Calculated properties

Within r²SCAN + spin-orbit coupling, electrons in Li2BeSiO4 in C2221 is found to have a Seebeck coefficient at 300 K (doping 1e+18 per cm³) of -422 μV/K, a Seebeck coefficient at 300 K (doping 1e+19 per cm³) of -229 μV/K and a Seebeck coefficient at 300 K (doping 1e+20 per cm³) of -78 μV/K.
Within r²SCAN, ordered W0.75Mo0.25 in P4/mmm is found to have a highest phonon frequency of 271 cm-1, a mean phonon frequency of 173 cm-1, a Debye temperature of the mean phonon frequency of 332 K, a widest phonon gap of 0 cm-1, a zero point energy of 32.2 meV/atom and an isochoric specific heat at 298 K of 0.145 J/(g K).
Within HSE06, potassium hexahydridoplatinate (K2PtH6) in Fm-3m is found to have an electronic permittivity of 2.65, a refractive index of 1.63, a birefringence of 0.000, a reflectance below the gap of 0.057 and an electronic polarisability of 11.3 Å³ per formula unit.
Within r²SCAN+U, Sc2AlVO6 in R3 is found to have an isochoric specific heat at 298 K of 0.694 J/(g K).
Mg6Sn2Si in Immm was studied in r²SCAN + spin-orbit coupling (remark: The undoped crystal's own electrons and holes change the coefficient by 10 μV/K or more up to 10¹⁸ per cm³ at 300 K, up to 10¹⁹ at 600 K and up to 10²⁰ at 900 K, and the second set's often at heavier doping and lower temperature too. Those values, of which some even have their sign reversed, hang on the gap, and on giving electrons and holes the same relaxation time. r2SCAN usually makes a gap too narrow. HSE06 gives these bands a gap of 0.26 eV), where its undoped Seebeck coefficient (c, 300 K) equals -219 μV/K, its undoped Seebeck coefficient (c, 600 K) equals -187 μV/K and its undoped Seebeck coefficient (c, 900 K) equals -148 μV/K.
LiMoO2 in R-3m (at 300 K) was studied in r²SCAN+U, where its cubic forces at classical thermal displacements percent of harmonic equals 17, its four phonon percent of heat carrying phonons scattering equals 9 and its tunnelling percent of conductivity equals 4.
Electron transport in Hg2GeO4 in Fddd was studied in HSE06 + spin-orbit coupling, where its highest power factor over relaxation time (300 K) equals 2.9 ×10¹⁰ W/(m K² s), its highest power factor over relaxation time (600 K) equals 8.0 ×10¹⁰ W/(m K² s) and its highest power factor over relaxation time (900 K) equals 14 ×10¹⁰ W/(m K² s).
CaMn(SeO4)2 in I-4m2 was studied in r²SCAN+U and HSE06, where its electronic permittivity equals 2.98, its ionic permittivity equals 7.31, its refractive index equals 1.73, its birefringence equals 0.097, its reflectance below the gap equals 0.071 and its electronic polarisability equals 14.8 Å³ per formula unit.